DFT results

one helium atom introduced into the amorphous WSi2 structure, in one cell, at the most stable site, with nearby atoms Si 2.41, Si 2.53, Si 2.55, Si 2.69, Si 2.70, Si 2.71, W 2.95, W 3.05, W 3.32, W 3.44, W 3.50 Å away, without zero-point energy | PBEsol on rescaled r2SCAN geometries (remark: not checked against measurements; a most stable site has a host atom moved to another place, and a lower one may have been missed; a learned potential made the glass) | ΔE_sol,min per atom (He gas reference): 1.24 eV
one carbon atom introduced into the amorphous Ta36Si14N50 structure, in one cell, at the most stable site, with nearby atoms Ta 2.03, Ta 2.21, Ta 2.25, Ta 2.39, Ta 2.58 Å away, without zero-point energy | PBEsol on rescaled r2SCAN geometries (remark: not checked against measurements; a most stable site has a host atom moved to another place, and a lower one may have been missed; a learned potential made the glass) | lowest-energy-site solution energy per atom vs. diamond: -0.14 eV